Simulation summary

intermetallic Hf2V3Mn [R-3m, #166] by r²SCAN → elastic constant (C44) 28.3 GPa, elastic constant (C14) 2.1 GPa
Ba4MgSi2N6 [Fddd, #70] by r²SCAN with spin–orbit coupling → undoped conductivity over relaxation time (900 K) 9.6e-05 ×10¹⁸ per Ω m s
intermetallic Co3Pd3Pt2 [Cmmm, #65] by r²SCAN with spin–orbit coupling → magnetic anisotropy constant 1.87 MJ/m³, magnetic anisotropy energy 0.43 meV per magnetic atom, magnetic anisotropy field 5.6 T, magnetic hardness parameter 1.82, bound on the energy product 141 kJ/m³
amorphous Sb9Se37Te54 by r²SCAN+rVV10 → formation energy 0.043 eV/atom
intermetallic Sr8Pd2Au [C2/m, #12], 197Au Mössbauer spectrum by r²SCAN → quadrupole splitting (Au) -0.97 mm/s, field gradient Vzz (Au) -8.51 ×10²¹ V/m², field gradient's asymmetry (Au) 0.67
potassium lutetium iron sulfide (KLuFeS3) [Cm, #8] by r²SCAN shifted to the HSE06 gap → refractive index at long wavelengths 2.29, electronic permittivity 5.29, refractive index at 589 nm 2.38, birefringence at long wavelengths 0.543, birefringence at 589 nm 0.693, onset of direct absorption at 1 per μm 1.87 eV
intermetallic ScMg2Ir [Cmcm, #63] by r²SCAN → field gradient Vzz (Ir) 14.8 ×10²¹ V/m², field gradient's asymmetry (Ir) 0.75, quadrupole coupling size (Ir) 292 MHz, highest NQR line (Ir) 159 MHz
gold protactinium chloride (AuPaCl6) [P-1, #2] by r²SCAN+rVV10 → field gradient Vzz (Au) -34.3 ×10²¹ V/m², field gradient's asymmetry (Au) 0.38, quadrupole coupling size (Au) 453 MHz, highest NQR line (Au) 232 MHz
Y4GeO8 [Pnma], Al on Ge's site, in the growth that favours it most by r²SCAN with HSE06 band edges (remark: further charges may be stable) → formation energy with Fermi level at valence band top (charge -1) 2.45 eV
C18H26F12HgN2P2S2 [P-1] by r²SCAN+rVV10 → quadrupole coupling size (Hg) 711 MHz, highest NQR line (Hg) 359 MHz
SnAs4Te7 [P-3m1, #164] by GW (G0W0@HSE06) → computed least direct gap 0.44 eV
SbP2O7 [P21] by r²SCAN shifted to the HSE06 gap → refractive index at 589 nm 0.52
Ti2MnIr2AuGa2 [Pmm2], 197Au Mössbauer spectrum by r²SCAN → quadrupole splitting (Au) 1.56 mm/s, field gradient Vzz (Au) 14.6 ×10²¹ V/m², field gradient's asymmetry (Au) 0.22
CaNiN [P42/mmc] by r²SCAN → states at the Fermi level per eV per atom of its element (Ca 3d) 0.014, states at the Fermi level per eV per atom of its element (Ni 3d) 0.076, states at the Fermi level per eV per atom of its element (N 2p) 0.048
lead mercury gallium iodide (PbHgGa2I8) [C2/m, #12] by r²SCAN+rVV10 → field gradient Vzz (Hg) 3.62 ×10²¹ V/m², field gradient's asymmetry (Hg) 0.24, quadrupole coupling size (Hg) 33.9 MHz, highest NQR line (Hg) 17.1 MHz
intermetallic MgTiAuIn [P4mm, #99] by r²SCAN → field gradient Vzz (Au) 6.96 ×10²¹ V/m², field gradient's asymmetry (Au) 0.02, quadrupole coupling size (Au) 92.1 MHz, highest NQR line (Au) 46.0 MHz
zirconium tungsten oxide (ZrWO4) [I41/amd, #141] by r²SCAN with spin–orbit coupling → orbital moments (spins along c, W) -0.220 μB, orbital moments (spins along c, O) 0.006 μB, orbital moments (spins along a, W) -0.206 μB, orbital moments (spins along a, O) 0.006 μB
calcium osmium oxide (CaOsO3) [Pnma, #62] by r²SCAN → field gradient Vzz (Os) -10.8 ×10²¹ V/m², field gradient's asymmetry (Os) 0.62
CaAuZnGa2 [Imm2] by r²SCAN → field gradient Vzz (Au) -12.4 ×10²¹ V/m², field gradient's asymmetry (Au) 0.76
scandium hafnium iron arsenide (Sc3Hf3FeAs2) [P-62m, #189] by r²SCAN with spin–orbit coupling → orbital moments (spins along c, Fe) -0.001 μB, orbital moments (spins along a, Sc) -0.006 μB, orbital moments (spins along a, Fe) 0.030 μB
HfTa(PO4)3 [R3c, #161], at 300 K by r²SCAN → frequency below which heat is carried (50%) 68 cm-1
tungsten manganese arsenide (WMnAs2) [Pmn21, #31] by r²SCAN with spin–orbit coupling → magnetic anisotropy constant 5.38 MJ/m³, magnetic anisotropy energy 2.2 meV per magnetic atom, magnetic anisotropy field 24 T, magnetic hardness parameter 4.67, bound on the energy product 62 kJ/m³
Tl4TeSe5 [I4/m] by r²SCAN+rVV10 → energy above hull 41 meV/atom
Cs2AgBiCl6 double perovskite, on the r2SCAN+rVV10 structure by G0W0@r²SCAN → computed least direct gap 4.70 eV